Computed values

PBEsol on HSE06 geometries gives Cr on Hf's site in HfZrO4 (space group Pc) (polar orthorhombic phase, Hf and Zr in alternate (001) planes, charge -2, spin 2, about C1 symmetry) a total spin population on the Cr atoms of 3.60 electrons, a total spin population on the Hf atoms of 0.04 electrons, a total spin population on the O atoms of 0.28 electrons and a total spin population on the Zr atoms of 0.09 electrons.

r²SCAN on HSE06 geometries predicts that Cr_Ge in rutile GeO2 (charge -1, spin 3/2, about D2h symmetry) has a total spin population on the Cr atoms of 2.77 electrons, a total spin population on the Ge atoms of 0.04 electrons and a total spin population on the O atoms of 0.20 electrons.

HSE06 hybrid DFT predicts that Cr_Ti in antiferrodistortive TiSrO3 (charge state -1, total spin 3/2, approximate point group C1) (remark: some of the distortion may be the host's own; its structure isn't quite that of the measured centre) has a total spin population on the Cr atoms of 2.76 electrons, a total spin population on the O atoms of 0.16 electrons, a total spin population on the Sr atoms of 0.01 electrons and a total spin population on the Ti atoms of 0.07 electrons.

HSE06 hybrid DFT predicts that Cr_Si in sinoite (Si2N2O) (charge state +1, total spin 1/2, approximate point group C1) has a total spin population on the Cr atoms of 1.12 electrons, a total spin population on the N atoms of -0.17 electrons, a total spin population on the O atoms of 0.01 electrons and a total spin population on the Si atoms of 0.04 electrons.